DFT results

## [Mn(H₂O)₆]³⁺ dissolved in water, octahedral coordination, spin multiplicity 5
ωB97M-V/SMD//B3LYP-D4 with no outer waters results
lowest Mn–O(H2O) WBI: 0.19
highest WBI among the Mn–H2O bonds: 0.37